## lutetium sesquiselenide (C2/c)
SevenNet-l3i5+D3(BJ) (machine-learned potential) results
cell volume per atom: 26 Å³/atom